Q: What does derived from the RPA on formation and cohesion (on PBEsol's orbitals) give for YAl [No. 221]?
A: The heat of formation per weight by the RPA is 0.784 kJ/g.

Task: estimate the derived from the RPA on formation and cohesion (on PBEsol's orbitals) result for ZrNbB<sub>4</sub> [No. 191].
Answer: heat of formation per weight by the RPA 2.327 kJ/g

Q: What does derived from the RPA on formation and cohesion (on PBEsol's orbitals) give for Ni<sub>2</sub>Al [No. 62]?
A: The heat of formation per weight by the RPA is 0.918 kJ/g.

Task: estimate the derived from the RPA on formation and cohesion (on PBEsol's orbitals) result for YNiB4 [I4/mmm].
Answer: heat of formation per weight by the RPA 1.799 kJ/g

Task: estimate the derived from the RPA on formation and cohesion (on PBEsol's orbitals) result for YAl<sub>2</sub>Si<sub>2</sub> [No. 164].
Answer: heat of formation per weight by the RPA 0.994 kJ/g

Q: What does derived from the RPA on formation and cohesion (on PBEsol's orbitals) give for ScCoC2 [P4/nmm]?
A: The heat of formation per weight by the RPA is 1.046 kJ/g.

Task: estimate the derived from the RPA on formation and cohesion (on PBEsol's orbitals) result for ScNiSi [Pnma].
Answer: heat of formation per weight by the RPA 1.908 kJ/g

Task: estimate the derived from the RPA on formation and cohesion (on PBEsol's orbitals) result for YCo<sub>2</sub>Si<sub>2</sub> [No. 139].
Answer: heat of formation per weight by the RPA 1.422 kJ/g

Task: estimate the derived from the RPA on formation and cohesion (on PBEsol's orbitals) result for YScB<sub>4</sub> [No. 191].
Answer: heat of formation per weight by the RPA 2.479 kJ/g